First-principles data

(10-11) ordered Sr0.5Ca0.5Sn3 surface [R-3m, No. 166], film 11.5 angstroms in thickness
functional: DFT-r2SCAN
mean distance to the closest neighbouring atom: 3.150 Å
distance between the top and bottom atomic planes of the slab: 9.883 Å
shortest interatomic distance: 3.028 Å

(100) BPdPt2 surface [Cmcm, No. 63], film 5.1 angstroms in thickness
functional: DFT-r2SCAN
mean distance to the closest neighbouring atom: 2.135 Å
distance between the top and bottom atomic planes of the slab: 4.108 Å
shortest interatomic distance: 2.058 Å

AlAu2LaZn, (100)-oriented film, approx. thickness 8 Å, Ga instead of the outermost Al
functional: DFT-PBEsol
mean distance to the closest neighbouring atom: 2.656 Å
thickness between the outermost atoms: 6.535 Å
shortest interatomic distance between a substituted site and the remainder of the film: 2.509 Å

(11-20) CGaHf2 surface [P63/mmc, No. 194], film 4.9 angstroms in thickness
functional: DFT-r2SCAN
mean distance to the closest neighbouring atom: 2.298 Å
distance between the top and bottom atomic planes of the slab: 3.136 Å
shortest interatomic distance: 2.137 Å

(11-20) AgScSn surface [P-6m2, No. 187], film 11.7 angstroms in thickness
functional: DFT-r2SCAN
mean distance to the closest neighbouring atom: 2.865 Å
distance between the top and bottom atomic planes of the slab: 9.710 Å
shortest interatomic distance: 2.684 Å

Nb8Ru, (101)-oriented film, parent-cubic {310} orientation, thickness of about 9 Å, with replacement of the outermost niobium by hafnium
functional: DFT-PBEsol
mean distance to the closest neighbouring atom: 2.713 Å
thickness between the outermost atoms: 8.229 Å
shortest interatomic distance between a substituted site and the remainder of the film: 2.643 Å

L12 TaRh3 [Pm-3m], (111) surface, 8.9 Å film
functional: DFT-r2SCAN
mean distance to the closest neighbouring atom: 2.599 Å
distance between the top and bottom atomic planes of the slab: 6.619 Å
shortest interatomic distance: 2.593 Å

As2Co2Ni3, (010)-oriented film, about 11 Å thick, orientation given in the ordered crystal's axes, with ruthenium in place of the outermost cobalt
functional: DFT-PBEsol
mean distance to the closest neighbouring atom: 2.301 Å
thickness between the outermost atoms: 10.60 Å
shortest interatomic distance between a substituted site and the remainder of the film: 2.389 Å

(10-11) Fe4Ni surface [R-3m, No. 166], film 6.3 angstroms in thickness
functional: DFT-r2SCAN
mean distance to the closest neighbouring atom: 2.451 Å
distance between the top and bottom atomic planes of the slab: 5.756 Å
shortest interatomic distance: 2.415 Å

Hf2RhZn, (110)-oriented film, approx. thickness 9 Å, Cu instead of the outermost Rh
functional: DFT-PBEsol
mean distance to the closest neighbouring atom: 2.734 Å
thickness between the outermost atoms: 7.160 Å
shortest interatomic distance between a substituted site and the remainder of the film: 2.731 Å

(110) CaLa4Y surface [P4/mmm, No. 123], film 10.4 angstroms in thickness
functional: DFT-r2SCAN
mean distance to the closest neighbouring atom: 3.581 Å
distance between the top and bottom atomic planes of the slab: 8.391 Å
shortest interatomic distance: 3.524 Å

(100) Br5NiRb2 surface [I4mm, No. 107], film 7.4 angstroms in thickness
functional: DFT-HSE06
mean distance to the closest neighbouring atom: 2.675 Å
distance between the top and bottom atomic planes of the slab: 6.775 Å
shortest interatomic distance: 2.365 Å

BCoNi2 [P1, No. 1]
functional: DFT-r2SCAN
remark: doubtful: the cells may differ in a second way, such as a distortion that only some of them made, so their differences needn't come from the stated change
mean distance to the closest neighbouring atom: 2.089 Å
mean interatomic distance between nickel and its 2 nearest neighbouring atoms: 2.108 Å
mean interatomic distance between cobalt and its 2 nearest neighbouring atoms: 2.146 Å

(110) AlCoHfRu surface [F-43m, No. 216], film 6.5 angstroms in thickness
functional: DFT-r2SCAN
mean distance to the closest neighbouring atom: 2.568 Å
distance between the top and bottom atomic planes of the slab: 4.363 Å
shortest interatomic distance: 2.480 Å

(100) FeNb2Ta3 surface [Cmmm, No. 65], film 9.0 angstroms in thickness
functional: DFT-r2SCAN
mean distance to the closest neighbouring atom: 2.719 Å
distance between the top and bottom atomic planes of the slab: 6.889 Å
shortest interatomic distance: 2.562 Å

(110) B2CS surface [I-42d, No. 122], film 8.8 angstroms in thickness
functional: DFT-HSE06
mean distance to the closest neighbouring atom: 1.645 Å
distance between the top and bottom atomic planes of the slab: 7.748 Å
shortest interatomic distance: 1.465 Å

(010) Co2Ga3La3 surface [C2/m, No. 12], film 8.7 angstroms in thickness
functional: DFT-r2SCAN
mean distance to the closest neighbouring atom: 2.506 Å
distance between the top and bottom atomic planes of the slab: 7.438 Å
shortest interatomic distance: 2.155 Å

Rh2In3, (0001) film, about 11 Å thick, with Al for the outermost In
functional: DFT-PBEsol
mean distance to the closest neighbouring atom: 2.598 Å
thickness between the outermost atoms: 8.668 Å
shortest interatomic distance between a substituted site and the remainder of the film: 2.439 Å

(001) Li4O5Se surface [C2/c, No. 15], film 11.6 angstroms in thickness
functional: DFT-HSE06
mean distance to the closest neighbouring atom: 1.798 Å
distance between the top and bottom atomic planes of the slab: 10.35 Å
shortest interatomic distance: 1.680 Å

(100) GaIn2Te3 surface [I4/mmm, No. 139], film 8.6 angstroms in thickness
functional: DFT-r2SCAN
mean distance to the closest neighbouring atom: 2.855 Å
distance between the top and bottom atomic planes of the slab: 7.409 Å
shortest interatomic distance: 2.641 Å

(110) Br6Li2U surface [C2/m, No. 12], film 11.3 angstroms in thickness
functional: DFT-PBEsol
mean distance to the closest neighbouring atom: 2.640 Å
distance between the top and bottom atomic planes of the slab: 10.02 Å
shortest interatomic distance: 2.570 Å

(001) RuSe4W2 surface [P-1, No. 2], film 13.4 angstroms in thickness
functional: DFT-HSE06
mean distance to the closest neighbouring atom: 2.485 Å
distance between the top and bottom atomic planes of the slab: 12.02 Å
shortest interatomic distance: 2.445 Å

(010) Ag2GeHgS3Te surface [Cm, No. 8], film 12.0 angstroms in thickness
functional: DFT-HSE06
mean distance to the closest neighbouring atom: 2.385 Å
distance between the top and bottom atomic planes of the slab: 11.82 Å
shortest interatomic distance: 2.159 Å

(110) GaGePt surface [F-43m, No. 216], film 8.4 angstroms in thickness
functional: DFT-r2SCAN
mean distance to the closest neighbouring atom: 2.541 Å
distance between the top and bottom atomic planes of the slab: 6.533 Å
shortest interatomic distance: 2.497 Å

Ta4Co5, (100) film, about 12 Å thick ({110} on the underlying cubic axes), with Ni for the outermost Co
functional: DFT-PBEsol
mean distance to the closest neighbouring atom: 2.495 Å
thickness between the outermost atoms: 10.70 Å
shortest interatomic distance between a substituted site and the remainder of the film: 2.487 Å

(10-10) BiCa surface [P63/mmc, No. 194], film 8.4 angstroms in thickness
functional: DFT-r2SCAN
mean distance to the closest neighbouring atom: 3.191 Å
distance between the top and bottom atomic planes of the slab: 6.216 Å
shortest interatomic distance: 3.150 Å

Al2NiPd6, (001)-oriented film, t_film ≈ 12 Å, surface ∥ parent {110}_tet, In replacing the outermost Al
functional: DFT-PBEsol
mean distance to the closest neighbouring atom: 2.538 Å
thickness between the outermost atoms: 10.64 Å
shortest interatomic distance between a substituted site and the remainder of the film: 2.626 Å

(100) B2V2Zr surface [I4/mmm, No. 139], film 5.1 angstroms in thickness
functional: DFT-PBEsol
mean distance to the closest neighbouring atom: 2.098 Å
distance between the top and bottom atomic planes of the slab: 3.428 Å
shortest interatomic distance: 1.727 Å

RuB2, (110) film, about 7 Å thick, with P for the outermost B
functional: DFT-PBEsol
mean distance to the closest neighbouring atom: 2.001 Å
thickness between the outermost atoms: 6.825 Å
shortest interatomic distance between a substituted site and the remainder of the film: 2.110 Å

Cl6MgV2 [C2/m, No. 12], ultrathin sheet, 2L
functional: r2SCAN+D3(BJ)
remark: not the ground state
mean distance to the closest neighbouring atom: 2.486 Å
thickness between the outermost atoms: 8.532 Å
average interlayer spacing: 5.780 Å

(110) ErTl surface [Pm-3m, No. 221], film 5.3 angstroms in thickness
functional: DFT-PBEsol
mean distance to the closest neighbouring atom: 3.261 Å
distance between the top and bottom atomic planes of the slab: 2.814 Å
shortest interatomic distance: 3.261 Å

(100) Pd2Y3 surface [P4/mbm, No. 127], film 7.7 angstroms in thickness
functional: DFT-r2SCAN
mean distance to the closest neighbouring atom: 2.807 Å
distance between the top and bottom atomic planes of the slab: 6.277 Å
shortest interatomic distance: 2.759 Å